Computed values

crystal & space group & method & atomic volume [A^3/atom] \\
\hline
Hf$_{2}$VN$_{4}$ & Pnma & r²SCAN+rVV10 & 10.3 \\